Relaxed structures from a DFT study of interstitial C at the C core of the Frank partial of vacancy type in SiC (P63mc)

They can include metastable forms and reference structures, such as a clean host or a free molecule. Learned potentials proposed many of the starting structures, and made any amorphous part.

The defect in the dipole's cell (C361Si360, charge +2), relaxed in r2SCAN:
721
Lattice="15.9459 -19.0004 0.0069 16.0182 19.0004 0.1043 0 0 12.3107" pbc="T T T"
Si 17.686 -13.524 0.036
C 17.71 -11.612 0.045
Si 15.935 -10.961 0.029
C 15.942 -9.07 0.035
C 10.762 -3.789 0.027
C 3.53 2.294 0.028
Si 21.254 -10.844 0.072
C 21.256 -8.968 0.066
Si 19.475 -8.412 0.057
Si 24.804 -8.027 0.072
C 19.491 -6.531 0.067
Si 15.999 -5.932 0.052
Si 21.246 -5.851 0.074
C 16.052 -4.063 0.076
C 21.264 -3.988 0.089
Si 12.586 -3.371 0.059
Si 17.812 -3.434 0.091
C 17.882 -1.561 0.124
C 12.699 -1.535 0.119
Si 10.988 -0.915 0.136
Si 16.144 -0.938 0.119
Si 21.362 -0.908 0.139
C 10.85 0.87 0.148
C 16.1 0.927 0.144
Si 14.36 1.539 0.135
C 8.918 2.887 0.114
Si 5.299 3.077 0.078
C 14.268 3.398 0.12
C 19.475 3.423 0.137
Si 10.687 3.745 0.115
Si 21.233 3.988 0.138
Si 16.012 4.053 0.123
C 5.331 4.985 0.077
C 10.664 5.602 0.1
Si 7.093 5.793 0.09
C 21.26 5.848 0.103
C 15.992 5.927 0.108
Si 12.442 6.373 0.103
Si 17.757 6.571 0.106
C 7.119 7.685 0.078
C 12.462 8.251 0.09
C 17.762 8.466 0.09
Si 10.658 8.69 0.085
Si 15.987 9.08 0.088
C 10.667 10.569 0.071
Si 19.527 1.554 0.195
C 21.264 0.92 0.285
Si 8.92 1.018 0.255
C 8.066 -3.438 1.397
Si 6.209 0.437 1.425
C 25.255 0.464 1.357
C 16.75 -16.735 1.539
C 13.219 -14.04 1.528
Si 15.013 -13.482 1.549
C 9.724 -11.117 1.522
Si 13.282 -10.835 1.546
C 7.949 -8.414 1.498
Si 11.529 -8.186 1.533
C 11.552 -6.311 1.538
C 6.186 -5.692 1.491
Si 8.009 -5.314 1.457
C 2.66 -2.88 1.484
Si 4.495 -2.274 1.479
Si 24.231 -1.1 1.542
C 4.447 -0.307 1.526
Si 0.751 0.341 1.512
Si 27.176 0.531 1.504
C 18.591 -14.163 1.581
Si 20.365 -13.44 1.615
C 15.037 -11.568 1.563
C 20.386 -11.535 1.612
Si 18.593 -10.963 1.59
C 18.6 -9.074 1.591
C 13.277 -8.948 1.552
C 23.929 -8.733 1.612
Si 16.833 -8.448 1.579
Si 22.124 -8.284 1.607
C 16.858 -6.563 1.59
C 22.128 -6.421 1.612
Si 13.366 -5.859 1.567
Si 18.622 -5.927 1.606
Si 23.876 -5.699 1.606
C 18.661 -4.057 1.625
C 13.431 -4.007 1.594
C 23.854 -3.881 1.601
Si 15.209 -3.427 1.615
Si 20.409 -3.396 1.633
Si 9.878 -3.11 1.565
Si 25.507 -2.968 1.6
C 29.119 -2.93 1.586
C 15.29 -1.56 1.65
Si 13.566 -0.934 1.65
C 30.876 -0.3 1.592
C 6.258 2.414 1.611
C 27.351 2.518 1.587
Si 2.61 2.921 1.561
Si 29.168 3.027 1.612
Si 7.986 3.347 1.649
C 11.636 3.295 1.648
Si 23.861 3.794 1.581
C 8.004 5.242 1.637
C 23.919 5.639 1.594
C 13.35 5.829 1.643
C 18.624 5.932 1.648
Si 25.74 5.989 1.612
Si 9.762 6.108 1.638
Si 15.111 6.533 1.643
Si 20.402 6.505 1.64
C 9.792 7.986 1.627
Si 7.979 8.395 1.618
C 15.117 8.421 1.63
C 20.41 8.388 1.623
Si 23.987 8.698 1.61
Si 13.326 8.943 1.626
Si 18.652 9.079 1.625
C 13.323 10.843 1.612
C 18.649 10.983 1.613
Si 11.516 11.305 1.608
Si 22.207 11.393 1.608
Si 16.865 11.639 1.611
C 11.506 13.219 1.597
C 16.86 13.566 1.599
Si 13.227 14.092 1.593
Si 18.659 14.187 1.599
Si 14.976 16.761 1.588
C 20.496 -1.537 1.67
C 9.991 -1.269 1.707
Si 18.739 -0.933 1.667
C 13.509 0.91 1.658
C 18.681 0.93 1.72
Si 11.75 1.476 1.658
Si 16.943 1.562 1.684
C 16.875 3.437 1.664
C 22.075 3.36 1.682
Si 13.381 3.977 1.653
Si 18.624 4.056 1.671
C 8.777 -0.278 1.931
Si 22.155 1.516 1.864
C 7.456 -0.735 2.307
Si 24.468 1.273 2.84
Si 7.23 -2.589 2.869
C 14.021 -16.689 3.048
Si 8.862 -7.9 3.037
C 8.87 -6.013 3.007
Si 5.334 -4.957 3.028
C 5.381 -2.988 3.009
C 1.7 -0.306 3.049
Si 15.843 -16.084 3.075
C 15.894 -14.162 3.091
Si 17.685 -13.528 3.114
Si 12.367 -13.306 3.066
C 17.708 -11.616 3.123
C 12.378 -11.396 3.081
Si 15.934 -10.962 3.106
Si 10.633 -10.596 3.064
C 15.943 -9.072 3.112
C 21.258 -8.971 3.144
C 10.611 -8.711 3.066
Si 14.188 -8.38 3.096
Si 19.478 -8.414 3.134
Si 24.805 -8.028 3.15
C 14.219 -6.504 3.106
C 19.493 -6.532 3.144
C 24.81 -6.16 3.144
Si 16.001 -5.933 3.129
Si 10.698 -5.633 3.072
Si 26.531 -5.261 3.143
C 10.764 -3.771 3.098
Si 12.595 -3.374 3.134
Si 23.001 -3.307 3.137
C 26.503 -3.333 3.137
Si 28.164 -2.33 3.12
C 23.159 -1.412 3.111
C 28.054 -0.27 3.07
Si 3.514 0.347 3.061
Si 29.944 0.36 3.121
C 3.542 2.277 3.1
Si 5.325 3.005 3.126
C 24.681 3.09 3.102
Si 26.527 3.318 3.131
C 5.346 4.933 3.145
Si 23.06 6.318 3.142
C 23.068 8.19 3.147
C 10.667 10.567 3.149
Si 14.18 11.556 3.148
C 14.16 13.499 3.135
C 19.548 13.515 3.14
Si 15.942 14.194 3.136
C 15.918 16.126 3.127
Si 17.739 16.764 3.132
Si 21.257 -10.849 3.15
Si 21.247 -5.851 3.152
C 16.054 -4.063 3.151
C 21.264 -3.988 3.166
Si 17.814 -3.434 3.167
C 17.884 -1.561 3.198
C 12.733 -1.543 3.192
Si 11.039 -0.916 3.207
Si 16.146 -0.939 3.19
Si 21.362 -0.908 3.216
C 11.035 0.881 3.239
C 16.1 0.927 3.213
Si 14.36 1.54 3.2
C 8.947 2.843 3.192
C 14.266 3.4 3.194
C 19.474 3.423 3.214
Si 10.715 3.74 3.191
Si 21.232 3.988 3.215
Si 16.012 4.053 3.198
C 26.588 5.237 3.151
C 10.67 5.595 3.179
Si 7.095 5.777 3.169
C 21.26 5.848 3.181
C 15.993 5.927 3.185
Si 12.447 6.373 3.18
Si 17.757 6.571 3.184
C 7.119 7.674 3.159
C 12.464 8.25 3.168
C 17.763 8.466 3.168
Si 10.658 8.688 3.163
Si 21.316 8.946 3.159
Si 15.988 9.08 3.166
C 21.308 10.839 3.15
C 15.98 10.986 3.153
Si 19.545 11.587 3.151
Si 9.244 1.008 3.34
Si 19.526 1.554 3.271
C 21.262 0.92 3.362
C 8.063 -3.409 4.428
C 25.254 0.464 4.435
Si 8.011 -5.295 4.52
C 16.757 -16.737 4.615
C 13.218 -14.04 4.605
Si 15.011 -13.481 4.626
C 15.035 -11.568 4.639
C 9.723 -11.117 4.6
Si 13.281 -10.835 4.623
C 13.276 -8.947 4.629
C 7.948 -8.414 4.577
Si 11.529 -8.184 4.608
C 11.554 -6.307 4.61
Si 13.369 -5.86 4.643
C 6.189 -5.685 4.568
Si 9.878 -3.084 4.621
C 2.651 -2.882 4.566
Si 4.479 -2.295 4.555
Si 24.23 -1.1 4.62
C 4.445 -0.318 4.61
Si 0.77 0.34 4.587
Si 27.175 0.531 4.58
Si 2.621 2.913 4.635
C 18.594 -14.171 4.655
Si 20.373 -13.465 4.68
C 20.39 -11.551 4.682
Si 18.596 -10.969 4.665
C 18.603 -9.078 4.668
C 23.93 -8.736 4.689
Si 16.835 -8.45 4.656
Si 22.126 -8.283 4.683
C 16.86 -6.564 4.667
C 22.129 -6.421 4.689
Si 18.624 -5.927 4.683
Si 23.877 -5.698 4.683
C 18.662 -4.057 4.702
C 13.438 -4.01 4.669
C 23.854 -3.88 4.678
Si 15.216 -3.429 4.691
Si 20.41 -3.396 4.71
Si 25.507 -2.968 4.677
C 29.121 -2.929 4.664
C 15.307 -1.564 4.727
C 20.498 -1.537 4.747
Si 13.589 -0.936 4.726
Si 18.741 -0.933 4.743
C 30.887 -0.299 4.668
Si 6.157 0.425 4.682
C 6.287 2.356 4.669
C 27.35 2.518 4.664
Si 29.167 3.027 4.689
Si 8.015 3.317 4.726
C 11.652 3.301 4.737
C 16.873 3.437 4.741
Si 23.86 3.794 4.659
Si 13.393 3.983 4.734
Si 18.623 4.055 4.748
C 8.011 5.216 4.711
C 23.918 5.638 4.671
C 13.355 5.833 4.722
C 18.624 5.931 4.726
Si 25.739 5.988 4.69
Si 9.767 6.099 4.716
Si 15.114 6.535 4.722
Si 20.401 6.505 4.718
C 9.793 7.98 4.704
Si 7.98 8.39 4.694
C 15.118 8.422 4.708
C 20.41 8.388 4.701
Si 23.987 8.699 4.688
Si 13.327 8.943 4.705
Si 18.652 9.078 4.704
C 13.324 10.843 4.69
C 18.648 10.982 4.693
Si 11.516 11.304 4.685
Si 22.209 11.397 4.686
Si 16.865 11.638 4.69
C 11.506 13.219 4.675
C 16.858 13.565 4.679
Si 13.228 14.092 4.671
Si 18.656 14.182 4.677
Si 14.98 16.761 4.665
C 10.036 -1.241 4.758
C 13.561 0.908 4.752
C 18.679 0.93 4.796
Si 11.83 1.489 4.765
Si 16.942 1.561 4.76
C 22.074 3.359 4.759
C 8.848 -0.185 4.897
Si 22.153 1.515 4.942
C 7.492 -0.694 5.163
Si 7.243 -2.563 5.876
Si 24.467 1.273 5.918
C 14.021 -16.688 6.122
Si 15.842 -16.083 6.147
Si 12.367 -13.305 6.143
Si 10.632 -10.595 6.14
C 10.609 -8.709 6.141
Si 8.861 -7.894 6.112
C 8.869 -6 6.077
Si 10.7 -5.63 6.14
Si 5.341 -4.948 6.105
C 5.394 -2.966 6.081
C 1.711 -0.306 6.134
C 28.054 -0.269 6.144
C 15.893 -14.161 6.164
Si 17.683 -13.527 6.185
C 17.707 -11.615 6.197
C 12.378 -11.396 6.158
Si 15.934 -10.962 6.182
Si 21.258 -10.848 6.218
C 15.943 -9.072 6.189
C 21.259 -8.971 6.217
Si 14.189 -8.381 6.173
Si 19.478 -8.414 6.211
Si 24.805 -8.028 6.226
C 14.222 -6.506 6.181
C 19.492 -6.532 6.222
C 24.81 -6.159 6.221
Si 16.003 -5.934 6.205
Si 21.247 -5.851 6.229
Si 26.532 -5.26 6.22
C 16.058 -4.065 6.227
C 21.263 -3.988 6.244
C 10.767 -3.766 6.157
Si 12.602 -3.375 6.205
Si 17.817 -3.435 6.244
Si 23 -3.307 6.215
C 26.503 -3.332 6.214
Si 28.165 -2.33 6.197
C 23.158 -1.412 6.189
Si 3.532 0.352 6.176
Si 29.943 0.36 6.194
C 3.552 2.276 6.179
Si 5.34 2.984 6.222
C 24.681 3.09 6.179
Si 26.527 3.318 6.208
C 5.352 4.921 6.211
C 26.588 5.238 6.228
Si 7.101 5.766 6.242
Si 23.06 6.317 6.22
C 7.121 7.667 6.233
C 12.464 8.249 6.246
C 23.067 8.189 6.225
C 17.763 8.466 6.246
Si 10.658 8.686 6.241
Si 21.316 8.947 6.236
Si 15.988 9.081 6.245
C 10.667 10.566 6.226
C 21.309 10.842 6.228
C 15.98 10.986 6.232
Si 14.18 11.556 6.227
Si 19.548 11.59 6.228
C 14.16 13.499 6.214
C 19.553 13.522 6.217
Si 15.942 14.195 6.216
C 15.92 16.127 6.208
Si 17.741 16.764 6.215
C 17.892 -1.563 6.276
C 12.753 -1.546 6.264
Si 11.066 -0.915 6.266
Si 16.159 -0.94 6.269
Si 21.36 -0.908 6.294
C 11.056 0.882 6.316
C 16.115 0.926 6.3
Si 14.382 1.541 6.293
C 8.947 2.83 6.281
C 14.27 3.4 6.278
C 19.472 3.422 6.292
Si 10.719 3.738 6.277
Si 21.231 3.987 6.293
Si 16.015 4.054 6.279
C 10.67 5.592 6.259
C 21.259 5.847 6.259
C 15.994 5.927 6.264
Si 12.448 6.372 6.259
Si 17.758 6.572 6.262
C 21.26 0.919 6.44
Si 9.261 0.996 6.379
Si 19.523 1.553 6.35
C 8.066 -3.377 7.49
C 25.255 0.463 7.512
C 6.192 -5.677 7.645
Si 8.01 -5.285 7.588
C 2.662 -2.876 7.646
Si 4.496 -2.272 7.645
C 16.751 -16.734 7.687
C 18.589 -14.161 7.724
C 13.219 -14.04 7.682
Si 15.013 -13.482 7.703
Si 20.36 -13.432 7.735
C 15.037 -11.568 7.717
C 20.383 -11.531 7.745
C 9.723 -11.116 7.677
Si 18.591 -10.961 7.738
Si 13.282 -10.835 7.701
C 18.599 -9.072 7.745
C 13.278 -8.948 7.706
C 7.948 -8.413 7.65
Si 16.833 -8.447 7.734
Si 11.531 -8.188 7.681
C 16.858 -6.562 7.746
C 11.557 -6.313 7.677
Si 13.371 -5.864 7.717
C 13.443 -4.015 7.74
Si 9.894 -3.105 7.688
C 29.119 -2.93 7.742
Si 24.23 -1.1 7.697
C 4.461 -0.306 7.734
C 30.877 -0.299 7.74
Si 0.751 0.342 7.659
Si 27.176 0.531 7.657
C 27.351 2.518 7.741
Si 2.611 2.923 7.707
Si 23.86 3.794 7.736
C 23.918 5.638 7.749
Si 13.228 14.092 7.749
Si 14.977 16.761 7.743
C 23.93 -8.733 7.764
Si 22.124 -8.284 7.76
C 22.128 -6.421 7.766
Si 18.622 -5.926 7.761
Si 23.876 -5.698 7.76
C 18.661 -4.056 7.782
C 23.853 -3.88 7.756
Si 15.22 -3.431 7.767
Si 20.409 -3.396 7.789
Si 25.506 -2.968 7.754
C 15.319 -1.565 7.802
C 20.496 -1.537 7.827
C 10.059 -1.267 7.81
Si 13.606 -0.938 7.799
Si 18.739 -0.934 7.825
C 13.559 0.907 7.836
Si 11.824 1.484 7.85
Si 16.943 1.56 7.848
C 6.278 2.423 7.781
Si 29.168 3.027 7.765
Si 8.003 3.319 7.813
C 11.649 3.295 7.824
C 16.874 3.436 7.822
C 22.074 3.359 7.837
Si 13.392 3.981 7.817
Si 18.624 4.055 7.827
C 8.013 5.219 7.792
C 13.353 5.831 7.801
C 18.625 5.931 7.805
Si 25.74 5.989 7.768
Si 9.765 6.101 7.795
Si 15.113 6.534 7.8
Si 20.401 6.505 7.796
C 9.793 7.981 7.781
Si 7.981 8.395 7.768
C 15.118 8.421 7.786
C 20.41 8.389 7.778
Si 23.987 8.699 7.763
Si 13.326 8.942 7.783
Si 18.652 9.08 7.782
C 13.323 10.842 7.768
C 18.649 10.985 7.77
Si 11.516 11.304 7.763
Si 22.211 11.4 7.763
Si 16.866 11.64 7.768
C 11.506 13.219 7.753
C 16.862 13.568 7.757
Si 18.661 14.188 7.756
C 8.862 -0.278 7.871
C 18.68 0.929 7.879
Si 22.154 1.515 8.019
Si 6.136 0.522 8.225
C 7.567 -0.691 8.276
Si 7.273 -2.601 8.995
Si 24.468 1.273 8.995
C 8.872 -6.008 9.145
C 14.021 -16.688 9.2
Si 15.843 -16.082 9.226
C 15.896 -14.16 9.243
Si 12.368 -13.306 9.221
C 12.38 -11.396 9.236
Si 10.634 -10.595 9.218
C 10.612 -8.708 9.218
Si 8.862 -7.898 9.184
Si 10.706 -5.651 9.209
Si 5.346 -4.947 9.187
C 10.783 -3.799 9.218
C 5.412 -2.959 9.166
C 1.665 -0.302 9.203
C 28.053 -0.269 9.223
Si 3.456 0.35 9.241
C 3.53 2.299 9.247
Si 17.687 -13.523 9.264
C 17.711 -11.612 9.275
Si 15.935 -10.961 9.26
Si 21.253 -10.845 9.295
C 15.942 -9.07 9.267
C 21.255 -8.968 9.296
Si 14.187 -8.379 9.252
Si 19.475 -8.412 9.289
Si 24.804 -8.027 9.304
C 14.217 -6.503 9.263
C 19.491 -6.53 9.3
C 24.809 -6.159 9.299
Si 15.999 -5.932 9.285
Si 21.246 -5.851 9.307
Si 26.531 -5.26 9.298
C 16.052 -4.063 9.31
C 21.264 -3.988 9.322
Si 12.611 -3.386 9.277
Si 17.813 -3.434 9.324
Si 23 -3.307 9.293
C 26.502 -3.332 9.292
Si 28.163 -2.33 9.275
C 12.775 -1.558 9.326
C 23.159 -1.412 9.267
Si 11.097 -0.944 9.315
Si 29.941 0.36 9.273
Si 5.288 3.129 9.268
C 24.681 3.089 9.257
Si 26.527 3.318 9.286
C 5.321 5.013 9.269
C 26.588 5.238 9.306
C 10.664 5.589 9.338
Si 7.092 5.798 9.31
C 21.26 5.848 9.337
C 15.993 5.926 9.342
Si 23.06 6.318 9.297
Si 12.445 6.37 9.337
Si 17.757 6.571 9.34
C 7.118 7.687 9.304
C 12.462 8.248 9.324
C 23.068 8.191 9.302
C 17.762 8.466 9.324
Si 10.658 8.689 9.317
Si 21.317 8.947 9.313
Si 15.988 9.081 9.323
C 10.667 10.568 9.303
C 21.31 10.842 9.304
C 15.98 10.987 9.309
Si 14.18 11.556 9.304
Si 19.549 11.592 9.306
C 14.161 13.499 9.291
C 19.557 13.526 9.295
Si 15.942 14.195 9.293
C 15.918 16.126 9.285
Si 17.738 16.767 9.292
C 17.884 -1.562 9.36
Si 16.147 -0.94 9.355
Si 21.361 -0.908 9.373
C 11.016 0.853 9.383
C 16.103 0.925 9.385
Si 14.365 1.538 9.381
Si 19.527 1.553 9.43
C 8.921 2.807 9.372
C 14.268 3.397 9.359
C 19.474 3.422 9.371
Si 10.71 3.731 9.36
Si 21.232 3.987 9.371
Si 16.013 4.053 9.359
C 21.263 0.919 9.518
Si 9.225 0.96 9.516
C 8.093 -3.43 10.577
C 25.255 0.463 10.59
C 7.951 -8.413 10.728
C 6.193 -5.687 10.722
Si 8.016 -5.313 10.666
C 2.667 -2.869 10.723
Si 4.503 -2.25 10.722
Si 0.744 0.343 10.745
Si 27.176 0.531 10.736
Si 6.008 0.747 10.675
C 16.75 -16.733 10.769
C 18.591 -14.158 10.809
C 13.22 -14.04 10.76
Si 15.014 -13.481 10.781
Si 20.362 -13.429 10.836
C 15.038 -11.567 10.795
C 20.386 -11.528 10.837
C 9.725 -11.116 10.754
Si 18.592 -10.96 10.82
Si 13.282 -10.835 10.779
C 18.599 -9.071 10.824
C 13.276 -8.947 10.785
C 23.928 -8.73 10.843
Si 16.832 -8.447 10.812
Si 22.123 -8.283 10.839
Si 11.529 -8.186 10.764
C 16.857 -6.562 10.824
C 22.127 -6.42 10.844
C 11.55 -6.309 10.765
Si 13.365 -5.86 10.801
Si 18.622 -5.926 10.84
Si 23.876 -5.699 10.838
C 13.43 -4.008 10.83
C 23.854 -3.881 10.833
Si 9.928 -3.178 10.759
Si 25.506 -2.968 10.832
C 29.118 -2.93 10.819
C 10.139 -1.364 10.828
Si 24.231 -1.1 10.775
C 4.38 -0.275 10.777
C 30.873 -0.299 10.823
C 27.351 2.518 10.819
C 6.174 2.624 10.811
Si 2.611 2.926 10.792
Si 29.168 3.027 10.844
Si 23.861 3.794 10.814
C 23.919 5.639 10.827
Si 25.741 5.989 10.845
Si 7.979 8.399 10.847
Si 23.988 8.699 10.841
C 13.323 10.843 10.845
C 18.65 10.985 10.847
Si 11.516 11.305 10.84
Si 22.21 11.395 10.841
Si 16.867 11.641 10.845
C 11.506 13.219 10.83
C 16.863 13.569 10.834
Si 13.227 14.092 10.827
Si 18.663 14.193 10.833
Si 14.975 16.761 10.821
C 18.66 -4.056 10.86
Si 15.21 -3.428 10.851
Si 20.409 -3.396 10.867
C 15.292 -1.561 10.89
C 20.496 -1.537 10.904
Si 13.568 -0.94 10.894
Si 18.739 -0.933 10.903
C 8.935 -0.525 10.901
C 13.511 0.905 10.919
Si 11.754 1.469 10.949
Si 16.944 1.561 10.924
C 11.638 3.288 10.899
Si 7.964 3.374 10.885
C 16.876 3.436 10.899
C 22.075 3.359 10.915
Si 13.382 3.976 10.894
Si 18.625 4.056 10.905
C 8.003 5.258 10.855
C 13.349 5.828 10.878
C 18.625 5.932 10.882
Si 9.76 6.113 10.87
Si 15.11 6.533 10.878
Si 20.402 6.505 10.873
C 9.792 7.99 10.857
C 15.116 8.421 10.863
C 20.41 8.389 10.855
Si 13.325 8.943 10.86
Si 18.652 9.08 10.859
C 18.682 0.93 10.956
Si 22.156 1.516 11.097
C 7.84 -0.876 11.679
Si 7.331 -2.685 12.122
C 7.108 0.327 12.102
Si 24.469 1.273 12.073
C 8.866 -6.009 12.236
C 5.431 -2.957 12.237
C 14.02 -16.688 12.28
Si 15.842 -16.082 12.307
C 15.896 -14.16 12.323
Si 12.368 -13.306 12.299
C 12.38 -11.396 12.314
Si 10.634 -10.595 12.297
C 10.611 -8.709 12.299
Si 14.187 -8.379 12.33
Si 8.861 -7.899 12.268
C 14.217 -6.504 12.341
Si 10.698 -5.645 12.309
Si 5.348 -4.951 12.26
C 23.159 -1.412 12.344
C 1.675 -0.301 12.288
C 28.052 -0.27 12.302
Si 3.482 0.353 12.32
C 24.682 3.09 12.335
C 24.809 -6.159 12.377
Si 26.531 -5.261 12.376
Si 23.001 -3.307 12.371
C 26.502 -3.333 12.37
Si 28.163 -2.33 12.353
Si 29.94 0.36 12.353
Si 26.528 3.318 12.364
C 26.589 5.238 12.384
Si 23.061 6.318 12.375
C 23.069 8.191 12.379
Si 21.317 8.946 12.391
C 21.309 10.839 12.381
C 15.98 10.987 12.385
Si 14.18 11.556 12.381
Si 19.55 11.591 12.383
C 14.16 13.499 12.368
C 19.557 13.525 12.372
Si 15.942 14.195 12.37
C 15.917 16.127 12.361
Si 17.737 16.769 12.369
